DFT results

compound, symmetry, method, density of Pt d states at the Fermi level [per eV per Pt atom]
Pd2PtCu, Cmmm, r²SCAN, 1.2
Li2PtAl, F-43m, r²SCAN, 0.264